Computed values

amorphous InGaZnO4 (cooled at 270 K/ps), In atom (neighbours O at 2.07, 2.12, 2.16 and 2.28 Å; H at 1.92 Å; nearest metal Ga at 3.11 Å; 1.92 Å from the defect) at an O vacancy holding one H (charge +1; as H on metal; the missing O was bonded to 2 In and 2 Zn; nearest metals In at 1.9 Å, In at 2.4 Å, Zn at 2.8 Å, Zn at 2.8 Å and Zn at 3.0 Å) by LAK ΔSCF on r²SCAN geometries (remark: not checked against measurements; a learned potential made the glass; without the cell's charged background, about 0.2 eV higher per unit of positive charge) → In 3d core-level shift (CLS) from the mean In binding energy in the pristine film 0.44 eV
amorphous SiO2/amorphous InGaZnO4 heterostructure, In atom (bonded to 5 O at 2.02 to 2.25 Å; 2.6 Å from the defect's centre; 1.0 Å into the amorphous InGaZnO4 from the interface) at an O vacancy with added H (charge +2; spin moment 1 μB; 1.4 Å into the amorphous InGaZnO4 from the interface) in a stack by HSE06 ΔSCF (remark: atoms' shifts narrowly missed their lab check; one small model of the interface; the mean of any spin-split line; includes a wider rearrangement of the stack; atoms move off their sites; the passivant doesn't stay bonded at the defect) → ΔBE(In 3d) vs. the interior mean of defect-free amorphous InGaZnO4 1.24 eV
amorphous In-Ga-Zn-O (In:Ga:Zn = 2:1:2), In atom (neighbours O at 2.16, 2.16, 2.16, 2.18, 2.27 and 2.38 Å; nearest metal Ga at 2.97 Å; 2.6 Å from the defect) at interstitial H (charge +1; as a hydroxyl; nearest metals In at 2.6 Å, In at 2.7 Å, Zn at 2.7 Å, Zn at 2.8 Å and Zn at 3.0 Å) by HSE06 ΔSCF on r²SCAN geometries (remark: not checked against measurements; a learned potential made the glass; without the cell's charged background, about 0.2 eV higher per unit of positive charge) → In 3d core-level shift (CLS) from the mean In binding energy in the pristine film 0.25 eV
amorphous In-Ga-Zn-O (In:Ga:Zn = 5:1:6), random atom, without defects by r²SCAN ΔSCF (remark: not checked against measurements; a learned potential made the glass) → mean shift in In 3d core-electron binding energy (ΔCEBE) across 8 sites, measured from the indium average in the defect-free film -0.04 eV, E_b(In 3d, lowest of 8 sites) − E_b(In 3d, defect-free film mean) -0.38 eV, highest In 3d core-level shift among 8 sites, relative to the mean In 3d binding energy of the defect-free film 0.16 eV, 1σ width of the In 3d core-level shift (CLS) distribution for 8 sites 0.19 eV, average In 3d chemical shift for indium bonded to 5 O (4 sites, relative to the mean indium binding energy in the defect-free film) -0.02 eV, average In 3d chemical shift for indium bonded to 6 O (4 sites, relative to the mean indium binding energy in the defect-free film) -0.06 eV
amorphous In-Ga-Zn-O (In:Ga:Zn = 4:2:3), In atom (neighbours O at 2.16, 2.17, 2.20, 2.25 and 2.26 Å; H at 1.86 Å; nearest metal In at 3.16 Å; 1.86 Å from the defect) at interstitial H (charge -1; as H on metal; nearest metals In at 1.9 Å, In at 2.1 Å, In at 3.0 Å, Zn at 3.3 Å and Ga at 3.6 Å) by LAK ΔSCF on r²SCAN geometries (remark: not checked against measurements; a learned potential made the glass; usually not the lowest form at this charge; without the cell's charged background, about 0.2 eV higher per unit of positive charge) → In 3d core-level shift (CLS) from the mean In binding energy in the pristine film -0.44 eV
amorphous In-Ga-Zn oxide (In:Ga:Zn = 2:2:1), In atom (with a share of the trapped electrons; neighbours O at 2.17, 2.18, 2.23, 2.27 and 2.60 Å; nearest metal Ga at 2.61 Å; 3.3 Å from the defect) at interstitial H (charge -1; as a hydroxyl; nearest metals Ga at 2.3 Å, In at 2.6 Å, In at 2.7 Å, Ga at 2.7 Å and In at 2.9 Å) by HSE06 ΔSCF on r²SCAN geometries (remark: not checked against measurements; a learned potential made the glass; the structure isn't a minimum in HSE06; metals trap two of the electrons, and in HSE06 such forms are almost never as stable as charge +1; without the cell's charged background, about 0.2 eV higher per unit of positive charge) → In 3d core-level shift (CLS) from the mean In binding energy in the pristine film -0.49 eV
amorphous In-Ga-Zn oxide (In:Ga:Zn = 3:1:1), In atom (with a share of the trapped electrons; neighbours O at 2.17, 2.17, 2.18 and 2.40 Å; nearest metal Zn at 2.75 Å; 1.66 Å from the defect) at an O vacancy (charge 0; the missing O was bonded to 2 In and 2 Zn; nearest metals In at 1.7 Å, Zn at 2.1 Å, In at 2.2 Å, Zn at 2.6 Å and Ga at 3.2 Å) by HSE06 ΔSCF on r²SCAN geometries (remark: not checked against measurements; a learned potential made the glass) → In 3d core-level shift (CLS) from the mean In binding energy in the pristine film -0.32 eV
amorphous In-Ga-Zn oxide (In:Ga:Zn = 10:1:1), In atom (with a share of the trapped electrons; neighbours O at 2.08, 2.11 and 2.17 Å; nearest metal In at 2.69 Å; 2.64 Å from the defect) at an O vacancy holding one H (charge -1; as H on metal; the missing O was bonded to 3 In; nearest metals In at 2.1 Å, In at 2.2 Å, In at 2.3 Å, In at 2.6 Å and In at 3.6 Å) by HSE06 ΔSCF on r²SCAN geometries (remark: not checked against measurements; a learned potential made the glass; it may ionize in a larger cell; metals trap two of the electrons, and in HSE06 such forms are almost never as stable as charge +1; without the cell's charged background, about 0.2 eV higher per unit of positive charge) → In 3d core-level shift (CLS) from the mean In binding energy in the pristine film -0.13 eV
Al2O3 on cation-terminated In0.5Ga0.5As(001), In atom (bonded to 3 As at 2.57 to 2.58 Å; 3.1 Å from the defect's centre; 3.7 Å into the In0.5Ga0.5As from the interface) at an As vacancy (charge +1; 1.9 Å into the In0.5Ga0.5As from the interface) in a stack by HSE06 ΔSCF (remark: atoms' shifts narrowly missed their lab check; one small model of the interface; the alloy is an ordered stand-in; not converged with the cell's size) → In 3d CLS vs. the mean BE in the defect-free In0.5Ga0.5As interior 0.66 eV
amorphous In-Ga-Zn-O (In:Ga:Zn = 1:4:1), In atom (with a share of the trapped electrons; neighbours O at 2.09, 2.14, 2.24, 2.31 and 2.59 Å; nearest metal In at 2.82 Å; 3.92 Å from the defect) at interstitial H (charge -1; as a hydroxyl; nearest metals Ga at 2.4 Å, Ga at 2.5 Å, In at 2.6 Å, Ga at 2.7 Å and In at 2.9 Å) by r²SCAN ΔSCF (remark: not checked against measurements; a learned potential made the glass; metals trap two of the electrons, and in HSE06 such forms are almost never as stable as charge +1; includes a lasting rearrangement of the glass; without the cell's charged background, about 0.2 eV higher per unit of positive charge) → In 3d core-level shift (CLS) from the mean In binding energy in the pristine film -0.43 eV
amorphous form of In2O3, In atom (neighbours O at 2.05, 2.14, 2.19, 2.20 and 2.54 Å; H at 1.86 Å; nearest metal In at 3.13 Å; 1.86 Å from the defect) at interstitial H (charge -1; as H on metal; nearest metals In at 1.9 Å, In at 1.9 Å, In at 2.7 Å, In at 2.7 Å and In at 3.4 Å) by HSE06 ΔSCF on r²SCAN geometries (remark: not checked against measurements; a learned potential made the glass; usually not the lowest form at this charge; includes a lasting rearrangement of the glass; without the cell's charged background, about 0.2 eV higher per unit of positive charge) → In 3d core-level shift (CLS) from the mean In binding energy in the pristine film -0.45 eV
amorphous In-Ga-Zn-O (In:Ga:Zn = 2:1:3), In atom (with a share of the trapped electrons; neighbours O at 2.05, 2.10, 2.17 and 2.28 Å; nearest metal In at 2.76 Å; 2.39 Å from the defect) at an O vacancy holding one H (charge -1; as H on metal; the missing O was bonded to 1 In and 2 Zn; nearest metals Zn at 1.9 Å, Zn at 2.2 Å, In at 2.4 Å, In at 2.8 Å and Zn at 3.1 Å) by HSE06 ΔSCF on r²SCAN geometries (remark: not checked against measurements; a learned potential made the glass; it may ionize in a larger cell; metals trap two of the electrons, and in HSE06 such forms are almost never as stable as charge +1; without the cell's charged background, about 0.2 eV higher per unit of positive charge) → In 3d core-level shift (CLS) from the mean In binding energy in the pristine film -0.34 eV
amorphous In-Ga-Zn-O (In:Ga:Zn = 1:3:2), In atom (with a share of the trapped electrons; neighbours O at 2.10, 2.22, 2.30 and 2.49 Å; nearest metal Ga at 2.65 Å; 3.44 Å from the defect) at interstitial H (charge -1; as a hydroxyl; nearest metals Ga at 2.4 Å, Zn at 2.5 Å, Zn at 2.5 Å, Zn at 2.7 Å and Ga at 2.7 Å) by LAK ΔSCF on r²SCAN geometries (remark: not checked against measurements; a learned potential made the glass; metals trap two of the electrons, and in HSE06 such forms are almost never as stable as charge +1; includes a lasting rearrangement of the glass; without the cell's charged background, about 0.2 eV higher per unit of positive charge) → In 3d core-level shift (CLS) from the mean In binding energy in the pristine film -0.33 eV
amorphous In-Ga-Zn-O (In:Ga:Zn = 1:1:2), In atom (neighbours O at 2.07, 2.10, 2.13, 2.15 and 2.38 Å; nearest metal Ga at 3.10 Å), non-defective cell, melt-quench realization 3 by LAK ΔSCF on r²SCAN geometries (remark: not checked against measurements; a learned potential made the glass) → In 3d core-level shift (CLS) from the mean In binding energy in the pristine film 0.10 eV
amorphous In-Ga-Zn-O (In:Ga:Zn = 2:1:1), metal atom (of those within 4 Å) whose 1s level changes most at interstitial H (charge +1) by LAK ΔSCF on r²SCAN geometries (remark: not checked against measurements; a learned potential made the glass; without the cell's charged background, about 0.2 eV higher per unit of positive charge; some sites include a lasting rearrangement of the glass) → site-averaged In 3d CLS (17 In sites, site BE minus mean In BE in the defect-free film) 0.22 eV, lowest In 3d binding energy shift among 17 In sites with respect to the In average in the defect-free film -0.17 eV, maximum ΔE_B(In 3d) over 17 In-occupied sites, referenced to the mean for In in the defect-free film 0.69 eV, average In 3d chemical shift for indium bonded to 5 O (9 sites, relative to the mean indium binding energy in the defect-free film) 0.24 eV, average In 3d chemical shift for indium bonded to 6 O (8 sites, relative to the mean indium binding energy in the defect-free film) 0.19 eV
amorphous In-Ga-O with In:Ga = 2:1, In atom (with a share of the trapped electrons; neighbours O at 2.12, 2.18, 2.34 and 2.49 Å; nearest metal In at 2.79 Å; 3.41 Å from the defect) at interstitial H (charge -1; as a hydroxyl; nearest metals Ga at 2.4 Å, In at 2.4 Å, Ga at 2.4 Å, In at 2.7 Å and Ga at 2.7 Å) by LAK ΔSCF on r²SCAN geometries (remark: not checked against measurements; a learned potential made the glass; the structure isn't a minimum in HSE06; metals trap two of the electrons, and in HSE06 such forms are almost never as stable as charge +1; without the cell's charged background, about 0.2 eV higher per unit of positive charge) → In 3d core-level shift (CLS) from the mean In binding energy in the pristine film -0.19 eV
amorphous In-Ga-Zn-O (In:Ga:Zn = 2:3:1), In atom (neighbours O at 2.10, 2.12, 2.22, 2.25 and 2.64 Å; H at 1.79 Å; nearest metal Ga at 3.25 Å; 1.79 Å from the defect) at interstitial H (charge -1; as H on metal; nearest metals In at 1.8 Å, Ga at 1.8 Å, Zn at 2.8 Å, Ga at 3.0 Å and In at 3.1 Å) by r²SCAN ΔSCF (remark: not checked against measurements; a learned potential made the glass; usually not the lowest form at this charge; without the cell's charged background, about 0.2 eV higher per unit of positive charge) → In 3d core-level shift (CLS) from the mean In binding energy in the pristine film -0.08 eV
amorphous In-Ga-Zn oxide (In:Ga:Zn = 4:1:1), In atom (neighbours O at 2.06, 2.10, 2.10, 2.12 and 2.25 Å; nearest metal In at 3.05 Å), defect-free, quenched sample 2 by HSE06 ΔSCF on r²SCAN geometries (remark: not checked against measurements; a learned potential made the glass) → In 3d core-level shift (CLS) from the mean In binding energy in the pristine film -0.01 eV
amorphous In-Ga-Zn-O (In:Ga:Zn = 5:1:3), metal with a share of the trapped electrons at an O vacancy (charge 0) by LAK ΔSCF on r²SCAN geometries (remark: not checked against measurements; a learned potential made the glass; some sites may ionize in a larger cell; some sites aren't minima in HSE06) → site-averaged In 3d CLS (16 In sites, site BE minus mean In BE in the defect-free film) -0.29 eV, lowest In 3d binding energy shift among 16 In sites with respect to the In average in the defect-free film -0.74 eV, maximum ΔE_B(In 3d) over 16 In-occupied sites, referenced to the mean for In in the defect-free film 0.16 eV, In 3d binding energy shift scatter (1σ, 16 sites where the selected atom is In) 0.27 eV, average In 3d chemical shift for indium bonded to 3 O (4 sites, relative to the mean indium binding energy in the defect-free film) -0.10 eV, average In 3d chemical shift for indium bonded to 4 O (6 sites, relative to the mean indium binding energy in the defect-free film) -0.29 eV
amorphous In-Ga-Zn oxide (In:Ga:Zn = 3:1:2), In atom (with a share of the trapped electrons; neighbours O at 2.19, 2.20 and 2.21 Å; nearest metal Zn at 2.75 Å; 1.45 Å from the defect) at an O vacancy (charge 0; the missing O was bonded to 1 In, 1 Ga and 2 Zn; nearest metals In at 1.4 Å, Zn at 1.8 Å, Zn at 2.6 Å, Ga at 3.0 Å and Ga at 3.6 Å) by LAK ΔSCF on r²SCAN geometries (remark: not checked against measurements; a learned potential made the glass) → In 3d core-level shift (CLS) from the mean In binding energy in the pristine film -0.20 eV
amorphous In-Ga-O with In:Ga = 1:1, metal with a share of the trapped electrons at an O vacancy holding one H (charge -1; with two electrons trapped on metals) by HSE06 ΔSCF on r²SCAN geometries (remark: not checked against measurements; a learned potential made the glass; without the cell's charged background, about 0.2 eV higher per unit of positive charge; some sites may ionize in a larger cell; most sites are probably less stable than at charge +1) → average In 3d chemical shift for indium bonded to 4 O (4 sites, relative to the mean indium binding energy in the defect-free film) -0.72 eV, average In 3d chemical shift for indium bonded to 5 O (4 sites, relative to the mean indium binding energy in the defect-free film) -0.58 eV
amorphous In-Zn oxide (In:Zn = 1:3), In atom (with a share of the trapped electrons; neighbours O at 2.16, 2.20, 2.27, 2.36 and 2.44 Å; nearest metal Zn at 3.07 Å; 1.9 Å from the defect) at an O vacancy (charge 0; the missing O was bonded to 2 In and 1 Zn; nearest metals Zn at 1.6 Å, In at 1.9 Å, In at 2.3 Å, Zn at 2.7 Å and Zn at 3.1 Å) by HSE06 ΔSCF on r²SCAN geometries (remark: not checked against measurements; a learned potential made the glass; it may ionize in a larger cell) → In 3d core-level shift (CLS) from the mean In binding energy in the pristine film -0.53 eV
amorphous In-Ga-O with In:Ga = 3:1, In atom (with a share of the trapped electrons; neighbours O at 2.08, 2.11, 2.29 and 2.32 Å; nearest metal In at 2.84 Å; 2.73 Å from the defect) at interstitial H (charge -1; as a hydroxyl; nearest metals In at 2.6 Å, In at 2.6 Å, In at 2.7 Å, Ga at 2.8 Å and Ga at 2.9 Å) by LAK ΔSCF on r²SCAN geometries (remark: not checked against measurements; a learned potential made the glass; it may ionize in a larger cell; metals trap two of the electrons, and in HSE06 such forms are almost never as stable as charge +1; without the cell's charged background, about 0.2 eV higher per unit of positive charge) → In 3d core-level shift (CLS) from the mean In binding energy in the pristine film -0.08 eV
pseudomorphic In0.5Ga0.5As on InP(001), In atom (bonded to 2 P at 2.55 Å and 2 As at 2.62 Å; 0.8 Å into the InP from the interface) in a stack by PBEsol ΔSCF on HSE06 geometries (remark: atoms' shifts narrowly missed their lab check; one small model of the interface; the alloy is an ordered stand-in; includes this model's interface dipole) → ΔBE(In 3d) vs. the In0.5Ga0.5As interior mean 0.06 eV, ΔE_B(In 3d, initial state) relative to the In0.5Ga0.5As interior mean 0.02 eV, final-state contribution to the In 3d core-level shift relative to the mean line inside the In0.5Ga0.5As 0.04 eV
amorphous In-Ga-Zn-O (In:Ga:Zn = 3:2:1), In atom (with a share of the trapped electrons; neighbours O at 2.16, 2.21 and 2.46 Å; nearest metal Ga at 3.00 Å; 1.43 Å from the defect) at an O vacancy (charge 0; the missing O was bonded to 3 In and 1 Ga; nearest metals In at 1.4 Å, Ga at 2.1 Å, In at 2.3 Å, In at 2.6 Å and Zn at 3.3 Å) by r²SCAN ΔSCF (remark: not checked against measurements; a learned potential made the glass; it may ionize in a larger cell) → In 3d core-level shift (CLS) from the mean In binding energy in the pristine film -0.40 eV
amorphous In-Zn-O with In:Zn = 1:1, In atom (with a share of the trapped electrons; neighbours O at 2.11, 2.26 and 2.28 Å; nearest metal In at 3.06 Å; 1.67 Å from the defect) at an O vacancy (charge 0; the missing O was bonded to 4 In; nearest metals In at 1.7 Å, In at 2.2 Å, In at 2.3 Å, In at 2.6 Å and Zn at 3.1 Å) by LAK ΔSCF on r²SCAN geometries (remark: not checked against measurements; a learned potential made the glass; includes a lasting rearrangement of the glass) → In 3d core-level shift (CLS) from the mean In binding energy in the pristine film -0.04 eV
amorphous In-Zn-O with In:Zn = 1:2, In atom (neighbours O at 2.13, 2.15, 2.18, 2.19 and 2.46 Å; H at 1.86 Å; nearest metal Zn at 3.10 Å; 1.86 Å from the defect) at interstitial H (charge -1; as H on metal; nearest metals In at 1.9 Å, In at 1.9 Å, In at 3.1 Å, Zn at 3.1 Å and Zn at 3.2 Å) by HSE06 ΔSCF on r²SCAN geometries (remark: not checked against measurements; a learned potential made the glass; usually not the lowest form at this charge; without the cell's charged background, about 0.2 eV higher per unit of positive charge) → In 3d core-level shift (CLS) from the mean In binding energy in the pristine film 0.11 eV